First-principles data

Formula, Case, Theory, Remark, "Al 2p3/2 binding energy (referenced to the vacuum level of the adsorbate-free surface, calibrated to one measured line) [eV]"
"bare, unpassivated (10-10) AlN", "surface Al atom (bonded to 3 N, and to N of the adsorbate; level with the adsorbate-free surface's top heavy atom) beside intact adsorbed Hf(NEtMe)4, θ = 0.59 nm⁻²", HSE06 ΔSCF on r2SCAN+rVV10 geometries, "its lab check passed, but had no case like this; partly dissociated, with a bond stretched by over 18%; its calibration, in a metal, may not carry over; at best metastable, as a reacted form is lower", 77.93
clean amorphous Al2O3, "surface Al atom (bonded to 3 O, and to Cl of the adsorbate; 0.2 Å below the adsorbate-free surface's top heavy atom) beside reacted ZrCl4 (split into Cl3Zr (on Al and O) and Cl (on Al)), θ = 0.90 nm⁻²", HSE06 ΔSCF on r2SCAN+rVV10 geometries, "its lab check passed, but had no case like this; one small patch, and a learned potential made the glass; its calibration, in a metal, may not carry over; other products may be lower", 80.50